First-principles data

- bare W(110) versus methylated amorphous SiO2 (a model of SiOCH), with 2.8 Si-CH3 and 1.4 OH per nm², initial uptake of bis(ethylcyclopentadienyl)ruthenium after the inhibitor bis(dimethylamino)dimethylsilane (100 Pa; a full layer wherever it stays), precursor at 10 Pa: transition-state theory on rev-vdW-DF2//r²SCAN+rVV10 (no better than guessing on published processes) (remark: this method missed its lab check on sticking probabilities; first steps on ideal surfaces, not a film's selectivity; one patch of a glass that a learned potential made; the slab may have a lower form; this approach missed its lab check on selectivity; uptake on SiOCH may be too high; uptake on W(110) may be too high) log10 of the relative uptake rate on W(110) versus SiOCH at 150 °C 14.9, log10 of the relative uptake rate on W(110) versus SiOCH at 250 °C 10.9, log10 of the relative uptake rate on W(110) versus SiOCH at 350 °C 8.3